First-principles data

1. Pd(C₃H₂O₄)₂²⁻ ion in water solution, square planar, singlet, ligand bound by 4 carboxyl O; ligand, in any protonation state: malonate: B3LYP-D4/C-PCM with no outer waters zero-point vibrational energy 288.1 kJ mol⁻¹, number of atoms directly bonded to the palladium atom 4